Within r2SCAN, LiCuAl (space group P3m1) is found to have a magnetic moment of 0.0 μB/atom.
lead(II) oxide (space group P2$_1$3) was studied in r2SCAN, where its shear modulus equals 18 GPa and its Young's modulus equals 46 GPa.
Within r2SCAN, the (111) surface of V3Ni10Zn (space group C2/m) (no spin) is found to have a surface energy of 2.4 J/m2.
Within HSE06, InGa$_2$S$_4$ (space group Imm2) is found to have a calculated least direct gap of 2.84 eV and a calculated band gap with spin-orbit coupling of 2.74 eV.
MnTi$_2$O$_6$ (space group Cmmm) was studied in r2SCAN, where its volume equals 10 Å³/atom.
Within r2SCAN+rVV10, Ba$_7$RuBi$_2$ (space group Cmc2$_1$) is found to have a volume of 44 Å³/atom.
Ta7Ni18Pd3 (space group P21/m) was studied in r2SCAN, where its calculated band gap equals 0.0 eV.
Within r2SCAN, strontium dialuminate (space group C2/c) is found to have a magnetic moment of 0.0 μB/atom.
Within PBEsol, Ni$_7$Si (space group Fm$\bar{3}$m) is found to have a bulk modulus of 236 GPa.
Na$_3$CuF$_6$ (space group R$\bar{3}$) was studied in r2SCAN+U, where its volume equals 12 Å³/atom.
YSiTe$_3$ (space group P$\bar{1}$) was studied in r2SCAN+rVV10, where its energy of a vacancy of Te in a face equals 1.92 eV.
Within r2SCAN, the (100) surface of PtAlSi (space group P42/mmc) is found to have a work function of 4.9 eV.
Ti$_3$N$_2$ (space group Immm) was studied in r2SCAN, where its bulk modulus equals 215 GPa.
Within r2SCAN, CsRbY$_2$Ti$_3$O$_{10}$ (space group P$\bar{1}$) is found to have a volume of 14 Å³/atom.
Within HSE06, Y3Ge2Si (space group Cmcm) is found to have a calculated band gap of 0.0 eV.
Within r2SCAN, La2CoAlO6 (space group P21/c) (no spin) is found to have a density of 6.98 g/cm³ and a cohesive energy of 6.41 eV/atom.
Within r2SCAN, Rb$_2$Ir$_2$PtGe$_3$ (space group Cmcm) is found to have a density of 8.28 g/cm³, an energy above competing phases of 46 meV/atom, a cohesive energy of 4.50 eV/atom and a states at Fermi level of 0.18 per eV per atom.
Within r2SCAN, KSc20Se30 (space group P2/m) is found to have a shear modulus of 15 GPa and a Young's modulus of 36 GPa.
Within r2SCAN+U+rVV10, nickel nitrate (space group C2/c) is found to have a calculated least direct gap of 3.46 eV.
The (001) surface of HfSe3 (space group P21/m) was studied in r2SCAN+rVV10, where its ionization potential equals 5.6 eV.
RbGaS$_2$ (space group C2/c) was studied in r2SCAN, where its bulk modulus equals 32 GPa.
The (01-13) surface of Lu2C (space group P-3m1) was studied in r2SCAN, where its surface energy equals 1.1 J/m2.
Within RPBE, the (001) surface of TlRh3O6 (space group P-1) (remark: relaxed again to a volume 8% larger than its try's) is found to have an adsorption energy of O by RPBE of 1.75 eV, an adsorption energy of Cl by RPBE of -0.61 eV and an adsorption energy of O less that of Cl by RPBE of 2.36 eV.
Within HSE06, Ti$_8$Ge$_{16}$O$_{47}$Se (space group P1) is found to have a magnetic moment of 0.0 μB/atom.
Within r2SCAN, Ti$_2$CuAuSi$_2$ (space group Pmc2$_1$) is found to have a magnetic moment of 0.0 μB/atom.
Within r2SCAN, the CrB-type scandium monosilicide(010) surface (remark: on (010), nearest to Sc and Si) is found to have a barrier to splitting gaseous NH3 in r2SCAN of 0.19 eV, a barrier to splitting adsorbed NH3 in r2SCAN of 1.09 eV and a transition-state energy for splitting NH3 in r2SCAN of 0.19 eV.
Within the study of adsorption in HSE06+D4 (starting from r2SCAN's structures), the thallium(I) orthovanadate(10$\bar{1}$0) surface (space group P6$_3$) (slab: large) is found to have an adsorption energy of OH by HSE06+D4 of 1.76 eV.
the Sc$_3$WRe$_5$(10$\bar{1}$7) surface (space group R$\bar{3}$m) was studied in r2SCAN, where its surface energy equals 2.9 J/m2.
Within r2SCAN, Ti$_2$WC$_3$ (space group P$\bar{3}$m1) is found to have a mean surface energy of the equilibrium shape of 1.58 J/m², a share of the equilibrium shape on its main form of face of 100 %, a flatness of the equilibrium shape of 1, an elongation of the equilibrium shape of 1, a sphericity of the equilibrium shape of 0.81 and a formation energy of a 5 nm particle of -0.520 eV per atom.
Within r2SCAN+U+rVV10, KGdCu$_2$O$_4$ (space group P4/mmm) is found to have a bulk modulus of 102 GPa.
Within B3LYP, pyrite-type platinum dioxide is found to have a calculated least direct gap of 1.80 eV, a density of 12.42 g/cm³ and an energy above competing phases of 77 meV/atom. Experiment gives PtO2 (P-3m1) a density of 10.2 g/cm³.
Within DD-r2SCANH with spin-orbit coupling, Li$_3$BiMg$_2$O$_6$ (space group Fddd) is found to have an excess of the least direct gap over the band gap by DD-r2SCANH of 0.00 eV.